DFT results

* m-zirconia, Cl-Sc pair (Cl$_\text{O}$–Sc$_\text{Zr}$), charge +1, spin 1/2, on the O site with 3 Zr at a mean 2.09 Å, about C1 symmetry, nucleus: Zr with 6 O at 2.03 to 2.28 Å and 1 Cl at 2.54 Å, 4.92 Å from the atom with the most spin: r2SCAN on HSE06 geometries (remark: this charge is never the stable one) e²qQ/h (⁹¹Zr) -37.9 MHz, atomic spin population (Voronoi partitioning) 0.015 electrons
* HfZrO$_{4}$ (HZO) (Pc, monoclinic), Ta at the Hf position, polar orthorhombic phase, Hf and Zr in alternate (001) planes, charge 0, spin 1/2, about C1 symmetry, nucleus: Zr with 7 O at 2.04 to 2.26 Å, 3.46 Å from the atom with the most spin: PBEsol on HSE06 geometries (remark: not checked against measurements) e²qQ/h (⁹¹Zr) 18.6 MHz